Computed values

Compound; Symmetry; Theory; Remark; E_form [eV/atom]
Hf3TiCN3; Pmm2, no. 25; optB88-vdW; doubtful: it includes the strain energy of another functional's geometry; -1.9
Bi4Te4I3Cl; Cm; vdW-DF3-opt1; doubtful: it includes the strain energy of another functional's geometry; -0.5
Ba-Cd-Au-Zn compound BaCd2AuZn; I4mm, no. 107; MS-B86bl; doubtful: it includes the strain energy of another functional's geometry; -0.4
SrCaN2H; P-1, no. 2; r²SCAN; -; -0.7
PtCoSi2 (platinum cobalt silicide); P21, no. 4; optB88-vdW; doubtful: it includes the strain energy of another functional's geometry; -0.3
CsAgZnTe2; I-4m2; BLYP; doubtful: it includes the strain energy of another functional's geometry; -0.6
CsKCd2Cl4Br2; I4/mmm, no. 139; rev-vdW-DF2; -; -1.6
Zr-Ga compound Zr5Ga; P4/mmm, no. 123; MS-PBEl; -; -0.2
BaZn2Al3; P6/mmm; LDA; -; -0.3
In4GaAsSb4; Imm2, no. 44; r²SCAN+D3(BJ); doubtful: it includes the strain energy of another functional's geometry; -0.2
Ta-Hf-Mo compound TaHfMo4; P-3m1, no. 164; PET-OMat-S (machine-learned potential); -; 0.0
TiPt2S2Se4; P3m1, no. 156; HSE06+D3(BJ); -; -0.8
PbMgBiH (lead magnesium bismuth hydride); P4/nmm, no. 129; SevenNet-l3i5 (machine-learned potential); -; 0.2
Mg-Ag-Al compound Mg2AgAl; P63/mmc, no. 194; PBEsol; -; -0.1
PtNiSi4 (platinum nickel silicide); R-3m, no. 166; HSE06; -; -0.4
MgZnSn2O6 (magnesium zinc tin oxide); R3, no. 146; PBEsol; -; -1.9
Al7P5Sb2; R3m, no. 160; PBEsol; -; -0.4
Nb-Pt-Cu compound Nb2PtCu; I4/mmm, no. 139; LDA; -; -0.3
MgPb2Sn2S5 (magnesium lead tin sulfide); R3m, no. 160; PBEsol; -; -0.7
GeVAsO6; P312, no. 149; r²SCAN+rVV10; -; -1.7
In2Ga2AlSb5 (indium gallium aluminum antimonide); R3m, no. 160; PBEsol; -; -0.1
WNb2C3 (tungsten niobium carbide); Cm, no. 8; PET-MAD-S 1.6 (machine-learned potential); -; -0.3
Zr2AuZn; P4/mmm; AM05; -; -0.4
Ti3Se4Te2; P3m1, no. 156; rVV10; -; -0.9